Calculated properties

Within DFT (PBEsol), SnCdPbTeSe2 (space group Cm) is found to have a mean separation ⟨d⟩ between tellurium and its 6 closest neighbors of 3.078 Å and a mean separation ⟨d⟩ between selenium and its 6 closest neighbors of 2.982 Å. Within DFT (PBEsol), Sn3GeTeSe3 (space group Cm) is found to have a mean separation ⟨d⟩ between tellurium and its 6 closest neighbors of 3.003 Å and a mean separation ⟨d⟩ between selenium and its 6 closest neighbors of 2.997 Å. Pb10S8TeSe (space group P-1) was studied in DFT (PBE), where its mean separation ⟨d⟩ between tellurium and its 6 closest neighbors equals 3.188 Å. Within DFT (PBEsol), Pb6Sn2Se5Te2S (space group Pm) is found to have a mean separation ⟨d⟩ between tellurium and its 6 closest neighbors of 3.161 Å and a mean separation ⟨d⟩ between sulfur and its 6 closest neighbors of 3.017 Å. Within DFT (PBEsol), SnPb4Te5 (space group C2/m) is found to have a mean separation ⟨d⟩ between tellurium and its 6 closest neighbors of 3.207 Å.